Computed values

Q: What does RPA@PBEsol give for MnFeS2 (P-4m2) (remark: doubtful: it includes the strain energy of another functional's geometry)?
A: The heat of formation is -0.64 eV atom⁻¹.

Task: estimate the MACE-MPA-0 (machine-learned potential) result for ScZrRuCu (#216).
Answer: heat of formation -0.43 eV atom⁻¹

Q: What does MACE-MPA-0 (machine-learned potential) give for Ge5S2Se3 (#139)?
A: The heat of formation is -0.21 eV atom⁻¹.

Task: estimate the DFT (LDA) result for GaAl2Sb3 (C222).
Answer: heat of formation -0.18 eV atom⁻¹

Q: What does PET-OMat-S (machine-learned potential) give for Ba2NiCd (#160)?
A: The heat of formation is -0.11 eV atom⁻¹.

In experiments on Cu3Al (phase not stated), the formation enthalpy is -16.8 kcal/mol (298 K).
Q: What does PET-OMAD-S (machine-learned potential) give for Cu3Al (#139)?
A: The heat of formation is -0.20 eV atom⁻¹.

Task: estimate the PET-OMat-S (machine-learned potential) result for Ti6Li2ZnSn3 (#12).
Answer: heat of formation -0.22 eV atom⁻¹

Q: What does vdW-DF3-opt2 give for MgLaAg2Al (#119)?
A: The heat of formation is -0.30 eV atom⁻¹.

Task: estimate the DFT (r2SCAN) result for Ga5AlP2As4 (R3).
Answer: heat of formation -0.49 eV atom⁻¹

Q: What does r2SCAN+rVV10 give for Sn3Se2 (#139)?
A: The heat of formation is -0.14 eV atom⁻¹.

Q: What does vdW-DF-cx give for VZrCN (R-3m) (remark: doubtful: it includes the strain energy of another functional's geometry)?
A: The heat of formation is -1.11 eV atom⁻¹.

Q: What does DFT (r2SCAN) give for HgTlBiSnBr4 (#8)?
A: The heat of formation is -0.68 eV atom⁻¹.

Q: What does DFT-PBEsol give for In3P2Bi (#119)?
A: The heat of formation is -0.05 eV atom⁻¹.

Task: estimate the PET-OMAD-S (machine-learned potential) result for YNbN2 (#194).
Answer: heat of formation -1.67 eV atom⁻¹

Q: What does DFT-PBEsol give for MgHg5S3Se3 (#156)?
A: The heat of formation is -0.38 eV atom⁻¹.

Task: estimate the r2SCAN+D3(BJ)-ATM result for Y3As2Bi (#164).
Answer: heat of formation -1.60 eV atom⁻¹

Q: What does optPBE-vdW give for Al3PAsSb (#8)?
A: The heat of formation is -0.47 eV atom⁻¹.

Task: estimate the SOGGA11 result for W2RuNi (#25).
Answer: heat of formation 0.05 eV atom⁻¹

Q: What does PET-OMAD-S (machine-learned potential) give for Ti2TaNbC4 (#47)?
A: The heat of formation is -0.85 eV atom⁻¹.

Task: estimate the RPA@r2SCAN result for BeOsSi (#107).
Answer: heat of formation -0.47 eV atom⁻¹

Task: estimate the MS2 result for ZrPd2Ga (#225).
Answer: heat of formation -0.77 eV atom⁻¹

Task: estimate the PET-OMAD-S (machine-learned potential) result for Ag3As (#221).
Answer: heat of formation 0.45 eV atom⁻¹

Task: estimate the TM result for V8Ir (#139).
Answer: heat of formation -0.23 eV atom⁻¹

Q: What does DFT-PBEsol give for RhZn2In (I-4m2)?
A: The heat of formation is -0.26 eV atom⁻¹.

Task: estimate the WC result for Fe6AlGaSi4 (#139) (remark: doubtful: it includes the strain energy of another functional's geometry).
Answer: heat of formation -0.49 eV atom⁻¹

Task: estimate the hybrid DFT (HSE06) result for Zr2Ni2Si (#71) (remark: doubtful: it includes the strain energy of another functional's geometry).
Answer: heat of formation -0.69 eV atom⁻¹

Task: estimate the DFT (LDA) result for Y2LaInO (#123).
Answer: heat of formation -1.64 eV atom⁻¹

Q: What does SCAN give for PbSnSe2 (#123)?
A: The heat of formation is -0.45 eV atom⁻¹.

Task: estimate the r2SCAN+SOC result for NbMoW10 (#2) (remark: doubtful: it includes the strain energy of another functional's geometry).
Answer: heat of formation -0.02 eV atom⁻¹

Task: estimate the DFT (LDA) result for RuCuIr2 (#225) (remark: doubtful).
Answer: heat of formation 0.45 eV atom⁻¹

Task: estimate the DFT (LDA) result for Zr4C2SbS (#187).
Answer: heat of formation -1.23 eV atom⁻¹

Q: What does SevenNet-0 (machine-learned potential) give for Nb2Mo2CN2 (#44)?
A: The heat of formation is -0.57 eV atom⁻¹.